Ti3GaO (Cmcm) by MACE-MPA-0 (machine-learned potential) => arithmetic mean of the Voigt and Reuss shear moduli 73.40 GPa, polycrystalline Young's modulus (Hill) 191.7 GPa, Poisson's ratio νH in the Hill approximation 0.306, polycrystalline P-wave velocity 6.838 km/s, transverse elastic wave velocity in the polycrystal 3.617 km/s, θD^el 504.6 K
Pd2Au8Al (C2/m) by EAM (force field) => arithmetic mean of the Voigt and Reuss shear moduli 31.18 GPa, polycrystalline Young's modulus (Hill) 87.74 GPa, Poisson's ratio νH in the Hill approximation 0.407, polycrystalline P-wave velocity 3.465 km/s, transverse elastic wave velocity in the polycrystal 1.372 km/s, θD^el 181.7 K
Ag2Au6Ga2Sb (Cm) by MACE-MPA-0 (machine-learned potential) => arithmetic mean of the Voigt and Reuss shear moduli 10.10 GPa, polycrystalline Young's modulus (Hill) 29.07 GPa, maximum zone-centre phonon frequency ω_max of the modelled cell 163.5 1/cm, formation energy referenced to the C2/m phases of Au8Ga2Sb and Ag8Ga2Sb -23.27 meV atom⁻¹, Poisson's ratio νH in the Hill approximation 0.440, polycrystalline P-wave velocity 2.651 km/s
Zn2GeSi2O8 (C2/m) by MACE-MPA-0 (machine-learned potential) => arithmetic mean of the Voigt and Reuss shear moduli 70.73 GPa, polycrystalline Young's modulus (Hill) 184.0 GPa, Poisson's ratio νH in the Hill approximation 0.301
ordered W1.5Mo0.5Cr (P4/mmm) by PET-OMat-S (machine-learned potential) => arithmetic mean of the Voigt and Reuss shear moduli 121.5 GPa, polycrystalline Young's modulus (Hill) 316.5 GPa, elastic modulus C11 463.6 GPa, elastic modulus C12 165.5 GPa, elastic modulus C13 170.2 GPa, elastic modulus C33 468.5 GPa
Al3In2GaSe6 (Cm) by PET-OMAD-S+D3(BJ) (machine-learned potential) => arithmetic mean of the Voigt and Reuss shear moduli 18.32 GPa, polycrystalline Young's modulus (Hill) 47.00 GPa, maximum zone-centre phonon frequency ω_max of the modelled cell 387.4 1/cm, formation energy referenced to the Cm phases of In5GaSe6 and Al5GaSe6 -11.03 meV atom⁻¹, Poisson's ratio νH in the Hill approximation 0.283
Ti5MoCu2 (I4/mmm) by PET-MAD-S 1.6 (machine-learned potential) => arithmetic mean of the Voigt and Reuss shear moduli 42.92 GPa, polycrystalline Young's modulus (Hill) 115.5 GPa, elastic modulus C11 202.3 GPa, elastic modulus C12 88.52 GPa, elastic modulus C13 100.3 GPa, elastic modulus C33 146.4 GPa
ScPd6Sn2 (P-62m) by SevenNet-0 (machine-learned potential) => arithmetic mean of the Voigt and Reuss shear moduli 22.54 GPa, polycrystalline Young's modulus (Hill) 63.95 GPa, elastic modulus C11 187.1 GPa, elastic modulus C12 137.6 GPa, elastic modulus C13 108.6 GPa, elastic modulus C33 135.2 GPa